First-principles data

formula  space group  system  theory  remark  highest zone-center phonon [cm⁻¹]
TiSSe  P-3m1  -  HSE06+D3(BJ)  without LO-TO splitting  407
ordered Mg0.5Cd1.5Pd  P6/mmm  lattice parameters set to MgPd2Zn3 values  r²SCAN  without LO-TO splitting  374